Calculated properties

Compound & Space group & Case & Method & Calculated maximum bandgap in the neighbourhood of the Fermi energy [eV] & Calculated E_LUMO − E_HOMO [eV] & experimental value \\
\hline
ordered Mg0.5Hg0.5Te & C2/c, No. 15 & aluminum on the magnesium site, 25% Al doping & PBEsol+D3(BJ) & 0.506 & 0.000 & - \\
MgCd2Hg2S5 & Imm2 & - & GAM & 1.021 & 1.021 & - \\
cesium potassium bromide (CsK2Br3) & P-3m1, No. 164 & - & HISS & 5.977 & 5.977 & - \\
ordered Cd0.2Zn0.8Te & I-4, No. 82 & neutral tellurium interstitial, supercell of 30 atoms & HSE06 hybrid DFT & 1.861 & 1.861 & - \\
ordered K0.25Li0.75TaO3 & Im-3, No. 204 & - & HSE06 hybrid DFT & 4.474 & 4.474 & - \\
Cd2YSbO6 & R3, No. 146 & phosphorus on the antimony site, 1 out of 4 & HSE06 hybrid DFT & 3.346 & 3.346 & - \\
ordered inverse spinel TiZn2O4 & - & - & r²SCAN+D3(BJ)-ATM & 2.787 & 2.787 & TiZn2O4 (cubic inverse spinel, Fd-3m): optical gap 3.44 eV (direct Tauc plot, phase assigned within multiphase powder, diffuse reflectance Tauc plot) \\
ZnAl2O4 spinel & Fd-3m & - & HSEsol & 5.880 & 5.880 & - \\